Calculated properties

crystal & space group & case & functional & electron work function [eV] & experiment \\
\hline
hexagonal molybdenum mononitride & P6$_3$/mmc & (10-10) facet, 4.9 Å film & DFT (PBEsol) & 4.6 & MoN (phase not stated): work function 5.33 eV (capacitor top electrode material) \\
orthorhombic Cu$_2$NiSn intermetallic & Pmn2$_1$ & (100) facet, 8.5 Å film & DFT (PBEsol) & 4.7 & - \\
tetragonal Ti$_2$SnN$_3$Br & P4/mmm & (110) facet, 10.8 Å film & DFT (PBE) & 4.3 & - \\
titanium & - & (11-20) thin film, about 9 Å thick, with Ta for the outermost Ti & DFT (PBEsol) & 3.9 & - \\
orthorhombic ordered TaAs$_{0.5}$P$_{0.5}$ & Imm2 & (100) facet, 5.0 Å film & DFT (r2SCAN) & 4.8 & - \\
alpha-tantalum & - & (110) facet, 9.3 Å film & DFT (r2SCAN) & 4.9 & work function 4.82 eV (bcc, single crystal, (110) face) \\
orthorhombic Mo$_4$Ag intermetallic & Fmmm & (010) facet, 4.4 Å film & DFT (LDA) & 4.9 & - \\
HfTeS & - & 2D sheet & DFT (r2SCAN) & 5.0 & - \\